V-doped InGaZnO4 (R3m, 11.1% of Zn sites substituted, 1.4×10²¹ cm⁻³) (periodically doped crystal, Ga and Zn segregated by layer, neutral dopants, cell held at the pristine r2SCAN size and shape, no spin-orbit interaction) was studied in TASK on r2SCAN geometries (remark: not checked against measurements), where its calculated mean energy of the majority-spin V d level in the gap (above the valence band edge) equals 2.25 eV, its calculated bottom of the majority-spin V d level in the gap (above the valence band edge) equals 2.24 eV, its calculated top of the majority-spin V d level in the gap (above the valence band edge) equals 2.26 eV, its filling of the majority-spin V d level in the gap equals 100 % and its share on V of the majority-spin V d level in the gap equals 84 %.